Computed values

When As2 Ni1 Sc2 in P63mc, #186 is calculated with r²SCAN, the energy of formation is -1.28 eV per atom.
We ran r²SCAN on Bi1 Ti3 in Pm-3n, #223 and found that its interband ε2 (3 eV) is 11 and its interband ε2 (5 eV) is 8.9.
We ran r2SCAN+U on Mn1 O8 Sb2 Ti1 in Cmmm, #65 and found that its elastic constant (C44) is 78.3 GPa, its elastic constant (C55) is 116 GPa and its elastic constant (C66) is 42.4 GPa.
We ran r2SCAN+U+rVV10 on Ag1 Cl8 Fe2 K1 in P-3m1, #164 and found that its field gradient Vzz (Fe) is -1.86 ×10²¹ V/m² and its field gradient's asymmetry (Fe) is 0.01.
We ran r²SCAN on lutetium scandate in P63cm, #185 and found that its hole mass (in the ab plane) is 5.8 m_e and its hole mass (along c) is 2.3 m_e.
When Pd3 Ti1 Zn1 in C2/c, #15 is calculated with r²SCAN, the bulk modulus is 172 GPa.
When In1 Li1 Na2 Sb2 in Ibam, #72 is calculated with r2SCAN+rVV10, the electrons per atom (filled shells, In 5s) is 1.1, the band centre from the valence band top (filled shells, In 5s) is -6.05 eV, the electrons per atom (filled shells, In 5p) is 2.0, the electrons per atom (filled shells, Sb 5s) is 1.6, the band centre from the valence band top (filled shells, Sb 5s) is -8.69 eV and the electrons per atom (filled shells, Sb 5p) is 4.2.
We ran r2SCAN+U on Co1 O6 Ru1 Yb2 in P-1, #2 and found that its states at the Fermi level is 0.92 per eV per atom.
When Na3 S8 Te1 Y3 in R-3m, #166 is calculated with r2SCAN shifted to the HSE06 gap, the computed onset above band gap is 0.20 eV, the onset of direct absorption at 10 per μm is 2.73 eV, the direct absorption at 589 nm is 0.00 per μm and the efficiency of an ideal solar cell 0.5 μm thick by direct absorption is 8.8 %.
When Pd6 Pt1 Zn5 in Immm, #71 is calculated with r²SCAN, the mean Bader charge (Pd) is -0.35 e, the mean Bader charge (Pt) is -0.53 e and the mean Bader charge (Zn) is 0.52 e.
When B4 Co11 Er3 in P6/mmm, #191 is calculated with r²SCAN, the volume is 11.6 Å³ per atom.
We ran r2SCAN+rVV10 on C6H4Ag2N2O5 in P21/c, #14 and found that its electrons per atom (filled shells, Ag 4d) is 9.9, its band centre from the valence band top (filled shells, Ag 4d) is -2.04 eV, its electrons per atom (filled shells, C 2p) is 2.1, its band centre from the valence band top (filled shells, C 2p) is -6.43 eV, its electrons per atom (filled shells, O 2p) is 4.8 and its band centre from the valence band top (filled shells, O 2p) is -4.33 eV.
When Co3 Ga4 Ru1 in Pmmm, #47 is calculated with r²SCAN, the resistivity times mean free path along worst axis is 24.5 ×10⁻¹⁶ Ω m².
We ran r²SCAN on Ag3ZnGa12 in P4/mmm and found that its mean Bader basin volume (Ag) is 18.7 Å³, its mean Bader basin volume (Zn) is 15.4 Å³ and its mean Bader basin volume (Ga) is 17.3 Å³.
We ran r2SCAN+rVV10 on Cs1 In1 Se3 Yb1 in Cmcm, #63 and found that its states at the Fermi level is 0.54 per eV per atom.
When Br1 Nb1 Se1 in R3m, #160 is calculated with r2SCAN shifted to the HSE06 gap, the computed onset above band gap is 0.28 eV, the onset of direct absorption at 10 per μm is 1.66 eV, the direct absorption at 589 nm is 27 per μm and the efficiency of an ideal solar cell 0.5 μm thick by direct absorption is 24.7 %.
When Na3 Pu1 S6 Ti2 in C2/m, #12 is calculated with r²SCAN, the site moments (Pu) is 4.66 μB and the site moments (Ti) is 0.83 μB.
We ran r²SCAN on Pm6ReO12 in R-3 and found that its sizes of spin moments without 4f moments (with spin-orbit coupling, Re) is 0.38 μB and its net spin moment without 4f moments (with spin-orbit coupling) is 0.77 μB per formula unit.
We ran r²SCAN on Sn1 Ta2 in I4/mmm, #139 and found that its resistivity times mean free path along worst axis is 18.4 ×10⁻¹⁶ Ω m².
We ran r²SCAN on Pd2 Pt9 V1 in P4/mmm, #123 and found that its electrons per atom (filled shells, V 3d) is 3.7, its band centre from the Fermi level (filled shells, V 3d) is -2.42 eV, its electrons per atom (filled shells, Pd 4d) is 9.3, its band centre from the Fermi level (filled shells, Pd 4d) is -2.78 eV, its electrons per atom (filled shells, Pt 5d) is 8.9 and its band centre from the Fermi level (filled shells, Pt 5d) is -3.53 eV.
We ran r²SCAN on Mg4In2Bi in I-42d and found that its reflectance (450 nm) is 74 %, its reflectance (550 nm) is 74 %, its reflectance (633 nm) is 76 % and its reflectance (650 nm) is 76 %.
We ran r²SCAN on Ca1 Cu8 Ni4 in I4/mmm, #139 and found that its colour CIELAB (L*) is 80, its colour CIELAB (a*) is 1, its colour CIELAB (b*) is 2 and its colour CIELAB (C*) is 2.
We ran r2SCAN shifted to the HSE06 gap on NaTl2IrF6 in Fm-3m and found that its refractive index at long wavelengths is 1.77, its electronic permittivity is 3.15, its refractive index at 589 nm is 1.80, its Abbe number is 42, its onset of direct absorption at 1 per μm is 4.14 eV and its computed onset above band gap is 0.49 eV.
We ran r²SCAN on Au1 Ni4 Y1 in F-43m, #216 and found that its plasma frequency is 3.14 eV, its rms Fermi velocity is 2.39 ×10⁵ m/s, its resistivity times mean free path is 15.4 ×10⁻¹⁶ Ω m² and its spin polarisation of current is -6 %.